Computed values

According to r2SCAN+rVV10, against HSE06's band edges, H at an interstitial site (H_i) in tetragonal Pb2InBr5 (I4/mcm, tetragonal) has a donor ionization energy of 1.39 eV, an acceptor level of interstitial hydrogen above the valence-band maximum of 1.88 eV and a min(E_T − E_V, E_C − E_T) for the deepest defect level of 1.39 eV.
At the r2SCAN, against HSE06's band edges level, N on O's site in Ruddlesden-Popper Ba2SnO4 (I4/mmm) shows a donor ionization energy of 3.28 eV, a height of the impurity acceptor level above the valence-band edge of 2.31 eV and a min(E_T − E_V, E_C − E_T) for the deepest defect level of 2.06 eV.
According to r2SCAN+rVV10, against HSE06's band edges, P substituting for S (PS) in orthorhombic YScS3 (Pnma, orthorhombic) has a donor ionization energy of 1.72 eV, a height of the impurity acceptor level above the valence-band edge of 1.01 eV and a min(E_T − E_V, E_C − E_T) for the deepest defect level of 1.01 eV.
According to r2SCAN, against HSE06's band edges, N substituting for O (NO) in tetragonal B4CO4 (I-4, tetragonal) has a donor ionization energy of 5.43 eV, a height of the impurity acceptor level above the valence-band edge of 2.52 eV and a min(E_T − E_V, E_C − E_T) for the deepest defect level of 2.52 eV.
At the r2SCAN, against HSE06's band edges level, N substituting for O (NO) in γ-magnesium orthogermanate shows a donor ionization energy of 3.49 eV, a height of the impurity acceptor level above the valence-band edge of 3.16 eV and a min(E_T − E_V, E_C − E_T) for the deepest defect level of 2.06 eV.
At the r2SCAN, against HSE06's band edges level, S substituting for Cl (SCl) in rhombohedral Li4NCl (R-3m, rhombohedral) shows a donor ionization energy of 2.84 eV, an acceptor energy level E_A measured from the top of the valence band of 0.57 eV and a min(E_T − E_V, E_C − E_T) for the deepest defect level of 0.57 eV.
According to r2SCAN, against HSE06's band edges, P substituting for S (PS) in orthorhombic CuTaS3 (Pnma, orthorhombic) has a donor ionization energy of 1.15 eV, a height of the impurity acceptor level above the valence-band edge of 0.15 eV and a min(E_T − E_V, E_C − E_T) for the deepest defect level of 0.15 eV.
According to r2SCAN, against HSE06's band edges, a missing H atom (VH) in tetragonal RbBaH3 (P4/nmm, tetragonal) has a donor ionization energy of 0.96 eV, an acceptor energy level E_A measured from the top of the valence band of 3.40 eV and a min(E_T − E_V, E_C − E_T) for the deepest defect level of 0.96 eV.